trigonal Zr<sub>18</sub>Zn<sub>17</sub>N<sub>36</sub> (space group P3m1, trigonal); r²SCAN; bulk modulus B<sub>0</sub>: 183 GPa
CdBeTe2 (space group Cc); r2SCAN+rVV10; net spin moment: 0.00 μB/atom